{"compound": "indium(II) sulfide", "system": "2D slab, ε_biax = +6% in plane", "method": "PET-OMat-S (machine-learned potential)", "strain energy E_s [meV/atom]": 48.64, "mean in-plane 2D stress (positive = tensile) [N/m]": 3.354}
{"compound": "Ge1 Mg2 O6 Si1", "space_group": "Cc", "system": "shear strain of +3% between the [100] and [010] directions", "method": "SevenNet-0 (machine-learned potential)", "strain energy E_s [meV/atom]": 1.437, "shearing stress (τ) [GPa]": 1.298}
{"compound": "CdZnSeTe", "space_group": "R3m", "system": "+1.6% biaxial strain in the (0001) plane, other dimensions held", "method": "Stillinger-Weber (force field)", "strain energy E_s [meV/atom]": 5.341, "average of the two in-plane principal stresses (tension taken as positive) [GPa]": 1.880}
{"compound": "Al2 As1 Sb1", "space_group": "R3m", "system": "+2% (11-20) biaxial strain, out-of-plane dimension fixed", "method": "DFT (LDA)", "strain energy E_s [meV/atom]": 9.578, "average of the two in-plane principal stresses (tension taken as positive) [GPa]": 2.869}